| crystal | symmetry | case | functional | result |
|---|---|---|---|---|
| L21 Co2FeAl | - | -3% (001) biaxial strain | SevenNet-0 (machine-learned potential) | lowest optical phonon at the zone centre (negative if imaginary) 178.2 cm⁻¹ |
| V5Pd | P4/mmm | on the lattice of Ti5Pd | HSE | lowest optical phonon at the zone centre (negative if imaginary) -203.3 cm⁻¹ |
| B-type lutetium sesquioxide | - | - | LC-ωPBE | lowest optical phonon at the zone centre (negative if imaginary) 69.41 cm⁻¹ |
| PtPdAgMg | Pmmm | - | r²SCAN | lowest optical phonon at the zone centre (negative if imaginary) 102.5 cm⁻¹; electron-phonon coupling constant λ 0.169; electrons' mean free path at 300 K 26.00 nm |